DFT results

compound & space group & system & functional & remark & result \\
\hline
CoAl & P213 & (001) surface, 6.8 Å film & DFT-PBEsol & - & magnetic moment 0.31 μ_B/atom \\
LaCu$_2$GaSn & P4/nmm, No. 129 & neutral Cu on the La site, 30-atom cell & DFT-HSE06 & - & electronic density of states near the Fermi level (within about 0.4 eV) 0.350 states/eV per atom \\
trirutile Ta$_2$VO$_6$ & - & In incorporated on the vanadium sublattice, 1 in 4 & GAM & not the ground state; doubtful: the moment doesn't fit the electron count, so bands are partly filled on this k-mesh & total magnetization of the cell 9.649 Bohr magnetons; highest spin moment of any atom 2.511 Bohr magnetons \\
CZTS (Cu$_2$ZnSnS$_4$) & I$\bar{4}$, No. 82 & Ni incorporated on the Sn sublattice, 1 in 5 & DFT-r2SCAN & - & a 5.377 Å; c-axis length 10.74 Å; ⟨d$_{NN}$⟩ (dopant site, 4-fold coordination) 2.233 Å; volume change per atom -2.114 % \\
V$_3$Ru & Fm$\bar{3}$m, No. 225 & - & PET-OMAD-S (machine-learned potential) & - & mean atomic volume 12.9 Å³/atom \\
antimony oxysulfide (Sb$_2$OS$_2$) & Cmc2$_1$, No. 36 & (110) face, 11.1 Å film & HSEsol & - & ionization potential (IP) 6.10 eV \\
Hf$_4$NbMoC$_6$ & Amm2, No. 38 & - & AM05 & doubtful: it includes the strain energy of another functional's geometry & ΔE$_f$ -0.63 eV per atom \\
Ga$_2$TeS & P6$_3$mc, No. 186 & 2D slab, 1 layer & HISS+SOC & - & computed direct band gap 1.728 eV \\
Mg$_5$Zn$_3$Se$_8$ & Cmm2, No. 35 & - & DFT-HSE06 & - & computed widest gap in the density of states around E$_F$ 3.052 eV; computed E$_{gap}$ (HOMO-LUMO) 3.052 eV \\
GaAl$_3$P$_2$As$_2$ & Amm2, No. 38 & Sn incorporated on the As sublattice, 1 in 8 & DFT-r2SCAN & doubtful & total magnetization of the cell 0.220 Bohr magnetons; highest spin moment of any atom 0.048 Bohr magnetons \\
(001) PtCuZn$_3$ surface & C2/c, No. 15 & 8.7 Å film & optPBE-vdW & doubtful & electronic density of states near the Fermi level (within about 0.2 eV) 0.358 states/eV per atom \\
(110) Ta$_5$Ru surface & P4/mmm, No. 123 & 11.3 Å film & BLYP & doubtful: it includes the strain energy of another functional's geometry & surface energy per unit area 1.91 J m-2 \\